[PET-OMat-S (machine-learned potential)] Co4Pd4PtCu4 [I4/m]: B0 = 165 GPa
[rev-vdW-DF2] TaW3S5Se3 [Cm], +2% biaxial strain parallel to (100), zero out-of-plane strain: computed electronic band gap = 0.00 eV
[LAK] wurtzite CdSe [P63mc], +6.75% shear strain between [0001] and [11-20]: CBM effective mass = 0.11 m₀ [measured: unstrained CdSe (P63mc): electron mass = 0.13 m_e (mean value)]
[MS0] AsS2 [Pa-3]: N(E) within ~0.4 eV of EF = 0.691 states/eV per atom
[r2SCAN] Al7PAs2Sb4 [R3m], at 2 GPa: volume per atom = 25.5 Å3/atom
[HSE06] Ba2RhAu [R3m] (remark: doubtful): average band velocity magnitude at EF = 3.149 10⁵ m/s
[PET-OMat-S (machine-learned potential)] CoAg2Cu3Sn6 [P3m1]: ΔHf = 0.00 eV atom⁻¹
[r2SCAN] Ni5Sn [C2/m]: ρ = 9.602 g cm⁻³, avg. NN distance rNN = 2.510 Å, a = 4.421 Å, unit-cell edge length b = 7.752 Å, c = 4.387 Å, β angle of the conventional unit cell = 108.5 deg
[HSE12s] GaCu2Ag [P4/mmm] (remark: without LO-TO splitting): highest phonon wavenumber at q = 0 (without LO–TO splitting) = 193 cm-1
[PBEsol] UCu2Ge2 [I4/mmm]: ΔHf = -0.16 eV atom⁻¹
[MACE-MPA-0 (machine-learned potential)] Ba2In2O5 (barium indium oxide) [C2/m] (remark: without LO-TO splitting): highest phonon wavenumber at q = 0 (without LO–TO splitting) = 520 cm-1
[MACE-MPA-0 (machine-learned potential)] Zr2VNi4Si4 [Imm2] (remark: without LO-TO splitting): highest phonon wavenumber at q = 0 (without LO–TO splitting) = 394 cm-1